First-principles data

Crystal, Case, Method, Remark, Result
β-Si3N4(0001) with 6.0 NH2 and 6.0 NH per nm², "surface N atom (bonded to H and Si, and to Si of the adsorbate; donating an H bond to N; level with the adsorbate-free surface's top heavy atom) beside the adsorbed product of the step N-SiH(NMe2)2* + N2H4 → N-SiH(NMe2)(NHNH2)* + HNMe2 (earlier: SiH(NMe2)3 binds at N-H and loses NMe2 as HNMe2), coverage 0.67 per nm²", PBEsol ΔSCF on r²SCAN+rVV10 geometries, "its lab check passed, but had no case like this; the product may have lower forms", binding energy Eb of the nitrogen 1s level with respect to the vacuum level of the surface without adsorbates (calibrated to one measured line) 401.41 eV; binding energy offset of the nitrogen 1s photoemission peak from the substrate's own peak 0.86 eV
"hydroxyl-terminated monoclinic HfO2 (-111) (terminal OH: 2.3 nm⁻², bridging OH: 2.3 nm⁻², H2O: 2.3 nm⁻²)", "N atom (in C6H18N3Zr; bonded to 2 C and Zr; one of 2 alike) of the adsorbed product of the step O-H* + Zr(NMe2)4 → O-Zr(NMe2)3* + HNMe2, adsorbed at a surface density of 0.76 × 10¹⁴ per cm²", PBEsol ΔSCF on r²SCAN+rVV10 geometries, "its lab check passed, but had no case like this; the product may have lower forms", binding energy Eb of the nitrogen 1s level with respect to the vacuum level of the surface without adsorbates (calibrated to one measured line) 402.68 eV